Computed values

formula & symmetry & case & method & result & lab value \\
\hline
AgGa$_{4}$P$_{3}$Se$_{2}$ & I$\bar{4}$m2 & - & r2SCAN+rVV10 & calculated band gap E$_{g}$ 1.2 eV & - \\
Mg$_{2}$GeS$_{4}$(121) & Pnma & - & r²SCAN & specific surface energy 0.5 J/m^2 & - \\
lithium hexafluoroarsenate(01$\bar{1}$2) & R$\bar{3}$ & - & r²SCAN & specific surface energy 0.1 J/m^2 & - \\
gold molybdenum nitride AuMoN & P2$_{1}$/m & - & r²SCAN & total magnetic moment per atom 0.0 μB/atom & - \\
indium molybdenum nitride InMoN$_{2}$ & C2/m & no spin & r²SCAN & mean atomic volume 13 A^3/atom & - \\
yttrium molybdenum nitride YMo$_{2}$N$_{3}$ & C2/m & - & r²SCAN & ρ 7.23 g/cm^3; formation energy ΔE$_{cp}$ relative to the most competing phases 54 meV atom⁻¹; E$_{coh}$ 5.96 eV per atom; total DOS at the Fermi energy 0.08 per eV per atom & - \\
silver(II) fluoride & Immm & - & r²SCAN & ρ 5.76 g/cm^3; E$_{coh}$ 2.82 eV per atom & AgF2 (orthorhombic, Pbca): density 5.942 g/cm³ \\
Zr7B8N3 & R-3m & - & r²SCAN & bulk modulus K 249 GPa & - \\